{"formula": "Mg2TiSe4", "sg": "Fd-3m", "case": "at 1.5 GPa", "xc": "r2SCAN meta-GGA", "V/N [Å^3/atom]": 23.0}
{"formula": "SrIrCuZn", "sg": "R3m", "case": "-1.5% axial strain along [1-100] at fixed cross-section", "xc": "HSE06 hybrid DFT", "density of states N(E) averaged over approximately EF ± 0.2 eV [states/eV per atom]": 0.339, "average Fermi velocity [10⁵ m/s]": 6.119, "energy relative to the unstrained structure [meV atom⁻¹]": 2.466, "uniaxial stress (tension positive) [GPa]": -2.405}
{"formula": "Ra3BaO4", "sg": "Cmmm", "xc": "optPBE-vdW", "VRH shear modulus G [GPa]": 32.90, "polycrystalline Young's modulus (Hill) [GPa]": 84.45, "Voigt-Reuss-Hill Poisson ratio ν_VRH": 0.283, "longitudinal wave speed cL in a polycrystal [km/s]": 3.735, "shear sound speed (polycrystalline) [km/s]": 2.053}
{"formula": "Zn3SnS2Se2", "sg": "Cmmm", "xc": "PET-MAD-S 1.6 (machine-learned potential)", "remark": "without LO-TO splitting", "highest optical phonon frequency at Γ [cm^-1]": 255}
{"formula": "LaPtNiZn", "sg": "R3m", "xc": "r2SCAN+SOC", "V/N [Å^3/atom]": 19.6}
{"formula": "Mg2HgP2", "sg": "P3m1", "xc": "r2SCAN meta-GGA", "V/N [Å^3/atom]": 19.9}
{"formula": "YZn2Si", "sg": "Amm2", "xc": "HSE06 hybrid DFT", "remark": "doubtful: it includes the strain energy of another functional's geometry", "ΔEf [eV atom⁻¹]": -0.40}
{"formula": "Cd2HgZn2S5", "sg": "R3m", "xc": "HSE06 hybrid DFT", "V/N [Å^3/atom]": 23.3}
{"formula": "Cs2AuBi", "sg": "Cmcm", "xc": "DFT (PBEsol)", "V/N [Å^3/atom]": 42.2}
{"formula": "Cd2HgZn3Te6", "sg": "P3m1", "xc": "Stillinger-Weber (force field)", "remark": "without LO-TO splitting", "highest optical phonon frequency at Γ [cm^-1]": 268}
{"formula": "ScAlO3", "sg": "P21/m", "case": "-1.5% (100) biaxial strain", "experiment": "unstrained ScAlO3 (perovskite, Pnma): density = 4.28 g/cm³", "xc": "r2SCAN meta-GGA", "unit-cell parameter a [Å]": 5.218, "b [Å]": 3.187, "c lattice constant [Å]": 7.323, "ρ_calc [g/cm3]": 3.415, "average distance from each atom to its closest neighbor [Å]": 1.841, "distance from oxygen to the closest atom in its first coordination shell [Å]": 1.752}
{"formula": "FeCuAl", "sg": "P4/nmm", "xc": "PBEsol+DMFT", "max. long-lived d moment (PM state) [Bohr magnetons]": 1.291, "max. instantaneous d moment [Bohr magnetons]": 2.088, "quasiparticle mass enhancement 1/Z": 2.974}
{"formula": "HfZr2Ag", "sg": "P4/mmm", "xc": "r2SCAN+D3(BJ)", "ΔEf [eV atom⁻¹]": -0.08}
{"formula": "CdBe3S3Se", "sg": "Pmm2", "case": "+3% axial strain along [100] at fixed cross-section", "xc": "HSE06 hybrid DFT", "calculated direct gap Eg,dir [eV]": 3.464, "energy relative to the unstrained structure [meV atom⁻¹]": 6.968, "uniaxial stress (tension positive) [GPa]": 4.163}
{"formula": "Ba2Sr2Zn", "sg": "P4/mmm", "xc": "PET-OMat-S (machine-learned potential)", "lowest optical-branch frequency at the BZ center (negative for an imaginary mode) [cm^-1]": 22.50}
{"formula": "Cd2Zn4SeS5", "sg": "P1", "xc": "HSE06 hybrid DFT", "frequency of the highest optical mode at Γ in the computed cell [cm^-1]": 317.9, "excess enthalpy over a mechanical mixture of Cc CdZn2Se3 and Cc CdZn2S3 [meV atom⁻¹]": 3.547}
{"formula": "CuPb2As3", "sg": "Cc", "xc": "r2SCAN meta-GGA", "ρ_calc [g/cm3]": 7.083, "average distance from each atom to its closest neighbor [Å]": 2.495, "unit-cell parameter a [Å]": 7.415, "b [Å]": 12.80, "c lattice constant [Å]": 7.390, "β (conventional cell) [°]": 110.1}
{"formula": "NaNCO", "sg": "R-3", "xc": "r2SCAN meta-GGA", "unit-cell parameter a [Å]": 16.16, "c lattice constant [Å]": 5.664, "ρ_calc [g/cm3]": 1.517, "average distance from each atom to its closest neighbor [Å]": 1.493}
{"formula": "Sc3SeS", "sg": "P2/m", "xc": "SevenNet-0 (machine-learned potential)", "ΔEf [eV atom⁻¹]": -1.34}
{"formula": "IrGe2", "sg": "Pnnm", "xc": "r2SCAN-L", "density of states N(E) averaged over approximately EF ± 0.2 eV [states/eV per atom]": 0.413}
{"formula": "Si5CGe4", "sg": "I-4m2", "case": "at 3 GPa", "xc": "DFT (PBEsol)", "density of states N(E) averaged over approximately EF ± 0.2 eV [states/eV per atom]": 0.090}
{"formula": "GeSn6C", "sg": "P3m1", "case": "under biaxial strain of +2.4% in the (0001) plane, other dimensions fixed", "xc": "DFT (PBEsol)", "lowest optical-branch frequency at the BZ center (negative for an imaginary mode) [cm^-1]": 27.22}
{"formula": "CaHfN2", "sg": "I41/amd", "xc": "r2SCAN meta-GGA", "electron band mass [m₀]": 0.18}
{"formula": "Ti4C2GeAl", "sg": "P-6m2", "xc": "SevenNet-l3i5 (machine-learned potential)", "V/N [Å^3/atom]": 13.7}
{"formula": "Ti2CuAg3", "sg": "P-6m2", "xc": "MS1", "density of states N(E) averaged over approximately EF ± 0.4 eV [states/eV per atom]": 0.721, "excess enthalpy over a mechanical mixture of P6/mmm TiCu2 and P6/mmm TiAg2 [meV atom⁻¹]": 32.38}
{"formula": "ordered Mg0.75Zn0.25SiO3", "sg": "C2", "xc": "DFT (PBEsol)", "mean clamped-ion dielectric constant": 2.484, "n∞ (orientational average)": 1.576}
{"formula": "ordered Mg0.25Hg0.75O", "sg": "Cmmm", "xc": "DFT (PBEsol)", "remark": "without LO-TO splitting", "highest optical phonon frequency at Γ [cm^-1]": 408}
{"formula": "CaCu", "sg": "Pm-3m", "xc": "BLYP", "density of states N(E) averaged over approximately EF ± 0.2 eV [states/eV per atom]": 0.804, "average Fermi velocity [10⁵ m/s]": 5.702, "polarization-averaged intraband plasma energy [eV]": 6.119, "direction-averaged ρλ [10⁻¹⁶ Ω m²]": 9.126}
{"formula": "Li2GeS3", "sg": "Cc", "xc": "r2SCAN meta-GGA", "remark": "without LO-TO splitting", "highest optical phonon frequency at Γ [cm^-1]": 433}
{"formula": "AuSnSb2", "sg": "Cmmm", "xc": "RPA@r2SCAN", "remark": "doubtful: it includes the strain energy of another functional's geometry", "ΔEf [eV atom⁻¹]": 0.02}
{"formula": "Pt2RhAl", "sg": "P4/mmm", "xc": "HSE06 hybrid DFT", "remark": "without LO-TO splitting", "highest optical phonon frequency at Γ [cm^-1]": 247}
{"formula": "RbAu2PSe4", "sg": "I222", "xc": "r2SCAN+rVV10", "V/N [Å^3/atom]": 28.3}